Simulation summary

Si vacancy near the interface of SiO2 on 4H-SiC(11-20), 2.2 Å into the 4H-SiC from interface 2, at a site bonded to 4 C | HSE06 (remark: one site in one model; the defect moves or rebonds away from this site; this method missed its lab check) | isotropic C-13 hyperfine coupling of the atom with the most spin at charge state +1: 116.0 MHz